Simulation summary

According to ωB97X-D3(BJ), the gas-phase TS for protolytic formation of Pt(CH3O)(CH3)(CO)2 from Pt(CH3)2(CO)2 and CH3OH with release of CH4 (singlet reaction channel) has a distance between the Pt and C atoms of the bond being broken of 2.43 Å, a breaking-bond Pt-C MBO of 0.40, a distance between the H and O atoms of the bond being broken of 1.27 Å, a breaking-bond H-O MBO of 0.38, an incipient Pt–O bond distance of 2.28 Å and a BO_Mayer(Pt–O) of the forming bond of 0.26.
At the ωB97X-D3(BJ) level, the gas-phase protolysis Pt(CH3)2(cod) + HBr → Pt(CH3)(cod)Br + CH4 (cod: 1,5-cyclooctadiene) shows a bond length r(Pt–C) (reactant 1, reacting bond) of 2.06 Å, a Mayer bond order (MBO) of the reactive Pt–C bond in the first reactant of 0.93, a Hirshfeld charge of Pt in the first reactant of 0.36 e, a H–Br bond length (reacting bond, second reactant) of 1.42 Å and a H–Br Mayer bond order in the second reactant (reacting bond) of 0.99.